Calculated properties

| compound | symmetry | case | functional | result |
|---|---|---|---|---|
| Ca1 Mn1 P2 Rh1 | I-4m2 | +0.5% axial strain in the [100] direction | PBEsol | lowest zone-center optical phonon frequency (negative if imaginary) 180.9 cm⁻¹ |
| Al1 Cu1 Mg1 | I4mm | - | HSE06 | lowest zone-center optical phonon frequency (negative if imaginary) 176.9 cm⁻¹ |
| Al3 As1 Bi3 In1 | Amm2 | - | PBEsol | lowest zone-center optical phonon frequency (negative if imaginary) 28.50 cm⁻¹ |
| Hf1 Pt2 S10 Ta2 | C2/m | biaxial ε<sub>∥</sub> = -0.75%, (100) plane | rVV10 | lowest zone-center optical phonon frequency (negative if imaginary) 46.58 cm⁻¹ |
| Ga1 In1 O8 W2 | Imm2 | at 6 GPa | MACE-MPA-0 (machine-learned potential) | lowest zone-center optical phonon frequency (negative if imaginary) 73.45 cm⁻¹ |
| Bi1 O4 P1 | Cmcm | at 8 GPa | r2SCAN | lowest zone-center optical phonon frequency (negative if imaginary) -30.42 cm⁻¹; relative permittivity ε<sub>r</sub> (electronic contribution, averaged over directions) 4.039; long-wavelength refractive index n<sub>∞</sub> averaged over polarisation directions 2.010 |
| CuAu-ordered CuAlSe<sub>2</sub> | P-4m2 | - | rVV10 | lowest zone-center optical phonon frequency (negative if imaginary) 11.87 cm⁻¹ |
| CaFeCoP2 | I-4m2 | on the lattice of BaFeCoP2 | PBEsol | lowest zone-center optical phonon frequency (negative if imaginary) 68.58 cm⁻¹ |
| Cu1 In1 S3 Sn1 | P2<sub>1</sub>/m | - | HSE06 | lowest zone-center optical phonon frequency (negative if imaginary) 22.26 cm⁻¹ |
| Mg1 Ni1 P1 | P-6m2 | - | SevenNet-l3i5 (machine-learned potential) | lowest zone-center optical phonon frequency (negative if imaginary) 165.1 cm⁻¹ |
| Al2 Mo1 Rh3 | P4/mmm | - | PET-OMat-S (machine-learned potential) | lowest zone-center optical phonon frequency (negative if imaginary) 113.3 cm⁻¹ |
| B1 Ni1 Rh2 Sc1 | P4/mmm | (110) biaxial strain, ε<sub>∥</sub> = +3%, ε<sub>⊥</sub> = 0 | PBEsol | lowest zone-center optical phonon frequency (negative if imaginary) 94.89 cm⁻¹ |
| Al1 Pt1 Ti1 | P6<sub>3</sub>/mmc | -1.2% axial strain in the [11-20] direction | PBEsol | lowest zone-center optical phonon frequency (negative if imaginary) 80.21 cm⁻¹ |
| Ir1 Sn1 Te1 | P2<sub>1</sub>/c | - | PBEsol | lowest zone-center optical phonon frequency (negative if imaginary) 68.15 cm⁻¹ |
| Cd1 Hg1 Se4 Zn2 | I-4 | - | PBEsol | lowest zone-center optical phonon frequency (negative if imaginary) 37.72 cm⁻¹ |
| Pt2 S2 Se1 Te1 Tl4 | Cm | fixed Cs<sub>4</sub>Pt<sub>2</sub>S<sub>2</sub>TeSe cell | r2SCAN | lowest zone-center optical phonon frequency (negative if imaginary) 13.36 cm⁻¹ |
| Al1 Hf1 Zr6 | P-6m2 | - | PBEsol | lowest zone-center optical phonon frequency (negative if imaginary) 74.57 cm⁻¹ |
| Ga | R-3m | at 3 GPa | PET-OMat-S (machine-learned potential) | lowest zone-center optical phonon frequency (negative if imaginary) 51.30 cm⁻¹ |
| Cu1 Ge2 Ni2 Pd1 | P4mm | - | PBEsol | lowest zone-center optical phonon frequency (negative if imaginary) 76.49 cm⁻¹ |
| Ca2H2O2ClBr | P3m1 | - | r2SCAN | lowest zone-center optical phonon frequency (negative if imaginary) 61.53 cm⁻¹; relative permittivity ε<sub>r</sub> (electronic contribution, averaged over directions) 2.908; long-wavelength refractive index n<sub>∞</sub> averaged over polarisation directions 1.705; birefringence Δn (n<sub>e</sub> − n<sub>o</sub>) -0.018 |
| F1 H3 Tl4 | I4/mmm | - | r2SCAN | lowest zone-center optical phonon frequency (negative if imaginary) -844.0 cm⁻¹ |
| F6 Sr1 Zn2 | P-31m | +2% axial strain in the [1-100] direction | r2SCAN | lowest zone-center optical phonon frequency (negative if imaginary) 90.22 cm⁻¹; relative permittivity ε<sub>r</sub> (electronic contribution, averaged over directions) 2.183; long-wavelength refractive index n<sub>∞</sub> averaged over polarisation directions 1.477 |
| Hg2 S1 Te1 | I-42d | - | r2SCAN | lowest zone-center optical phonon frequency (negative if imaginary) 16.65 cm⁻¹ |
| SrIrRhB2 | I-4m2 | - | HSE12s | lowest zone-center optical phonon frequency (negative if imaginary) 95.89 cm⁻¹ |